DFT results

NbIr [Cmcm]
functional: DFT-LDA
remark: doubtful: it includes the strain energy of another functional's geometry
formation energy per atom: -0.48 eV/atom

MgCd2ZnS4 [Pm]
functional: r2SCAN meta-GGA
formation energy per atom: -1.06 eV/atom

Ba2FeO2F2 [I4/mmm]
functional: r2SCAN-L
remark: doubtful: it includes the strain energy of another functional's geometry
formation energy per atom: -2.86 eV/atom

Cd2TaAlB8 [P6/mmm]
functional: r2SCAN meta-GGA
formation energy per atom: 0.02 eV/atom

VRuCoSi3 [R3m]
functional: DFT (PBEsol)
formation energy per atom: -0.39 eV/atom

MgTiIrTl [F-43m]
functional: SCAN+rVV10
formation energy per atom: -0.30 eV/atom

Bi3AlTe6 [R3m]
functional: rVV10
formation energy per atom: -0.23 eV/atom

WCu5 [R32]
functional: vdW-DF-cx
remark: doubtful: it includes the strain energy of another functional's geometry
formation energy per atom: 0.35 eV/atom

Zr4NiCu [Cmmm]
functional: MACE-MPA-0 (machine-learned potential)
formation energy per atom: -0.20 eV/atom

HfSn2S6 [R-3]
functional: vdW-DF
formation energy per atom: -0.85 eV/atom

TiIrPt2 [P4/mmm]
functional: SCAN
formation energy per atom: -0.99 eV/atom

AgRhSnS4 [Imma]
functional: r2SCAN+rVV10+SOC
remark: doubtful: it includes the strain energy of another functional's geometry
formation energy per atom: -0.62 eV/atom